crystal	space group	case	theory	remark	result
amorphous InGaZnO4 (cooled at 3 K/ps)	-	O atom (bonded to 2 In, 1 Ga and 1 Zn at 1.86 to 2.30 Å), defect-free, quenched sample 6	r²SCAN with semicore states	such values missed their lab check; a learned potential made the glass	C_Q(¹⁷O) -3.10 MHz
amorphous sp²-BN	-	reaction B-N + H2S → B-SH + H-N of one molecule with one B-N bond, single 1.41 Å bond picked for low TS energy, attacked B 3-fold coordinated by N, leaving N 3-fold coordinated by B with its other bonds at 112° and 123° to this one	r²SCAN+rVV10	the glass is a bond-switching model; the highest of 2 saddles; the attacked bond doesn't fully break	theoretical Γ-point band gap of the cell at the transition state 2.43 eV
AlN	-	N–Si complex ($\mathrm{N_{i}}$–$\mathrm{Si_{Al}}$), charge +1, spin 1/2, about Cs symmetry, nucleus: Si with 4 N at 1.70 to 1.76 Å, part of the defect, 1.7 Å from the atom with the most spin	r²SCAN on HSE06 geometries	the isotropic part lacks core polarization	isotropic hyperfine interaction with the ²⁹Si nucleus 21.6 MHz; silicon-29 dipolar hyperfine coupling constant (A∥ − A$_{iso}$)/2 0.86 MHz
amorphous oxide of In and Zn in the atomic ratio 1:2	-	O atom (bonded to 1 In and 3 Zn; 3.30 Å from the defect) at interstitial H (charge -1; as H on metal; nearest metals Zn at 1.6 Å, In at 1.9 Å, Zn at 2.1 Å, Zn at 2.6 Å and Zn at 3.2 Å)	LAK on r²SCAN geometries	such values missed their lab check; a learned potential made the glass; usually not the lowest form at this charge	C_Q(¹⁷O) -2.36 MHz
Sb-doped cubic SrTiO$_{3}$ (Pm-3m) with 12.5% of the Ti sites substituted (2.1×10²¹ cm⁻³)	-	neutral dopants on a regular lattice, r2SCAN cell of the dopant-free crystal, SOC off	r2SCAN meta-GGA	not checked against measurements; forms that distort the whole host were lower	E$_{F}$ − E$_{C}$ (undoped host with the same number of electrons in jellium) 0.227 eV
interstitial O atom in the vicinity of the a-ZrO$_{2}$/a-Al$_{2}$O$_{3}$ interface	-	a-Al$_{2}$O$_{3}$ side, 0.9 Å from interface 1, nearest neighbors 2 Al and 1 Zr (q = +2), 3 Al (q = -2)	HSE06 hybrid DFT	one site in one model; a metastable level; the defect moves or rebonds away from this site; its depth differs with its charge; this method missed its lab check; includes rebonding	configuration coordinate displacement ΔQ for the 0/-1 transition 21.1 amu^½ Å
Ti2AlN	P63/mmc	B trapped at a vacancy of N, B next to 6 Ti	r2SCAN meta-GGA	rough, from a coarse k-mesh	defect relaxation volume 5.7 Å^3
atomic nitrogen incorporated interstitially just below the Al-terminated (100) facet of NiAl	-	3 N adatoms per cell (4.5 nm⁻²), the most weakly bound one moved to its preferred subsurface site no deeper than 2.15 Å while the rest remain adsorbed	RPBE on rescaled rev-vdW-DF2 geometries	the same calculation in rev-vdW-DF2 missed its lab check on pure metals	energy referenced to nitrogen adsorbed on the surface 1.87 eV
clean monoclinic ZrO$_{2}$(001) surface	-	etch step CH3Cl(g) → CH3 (on 1 O) + Cl (on 2 Zr) (CH3Cl breaking its C-Cl bond), 1.07 nm^2 surface supercell	ωB97M-V//r²SCAN+rVV10	not checked against measurements; the surface is metastable, as it has a lower form	adsorption energy before reaction (negative if bound) -0.88 eV; ΔE$_{rxn}$ (separated reactants → product) -2.08 eV
PbF$_{2}$ (β polymorph), (111) surface	-	reaction Pb(NMe2)* + F* + HNMe2(g) → Pb(NMe2)2* + HF(g) at a top Pb atom (originally bonded to 7 F), 1.35 nm^2 surface supercell	RPBE//r²SCAN+rVV10	not checked against measurements; may include a rearrangement of the surface	energy change on ligand uptake 2.07 eV
freestanding (-111)-oriented monoclinic HfO$_{2}$ (P21/c) thin film with a thickness of 6 cation layers	-	bare, doped with 2 N for O and 1 O vacancy per 44 Å² cell, dopants in the second cation layer	r²SCAN+rVV10	not checked against measurements; includes a move of the O vacancy to the surface	nitrogen doping energy ΔE for film + NH$_{3}$ → doped film + H$_{2}$O 2.917 eV per N; change in the vacuum level difference across the slab relative to the undoped slab (surface closer to the dopants minus surface farther away) -0.55 eV
zinc-blende BP	F-43m, #216	Pb replacing B ($\mathrm{Pb_{B}}$)	r²SCAN with HSE06 band edges	a further charge may be stable; this method missed its lab check	maximum stable charge state 1 e; lowest thermodynamically stable charge state 0.00 e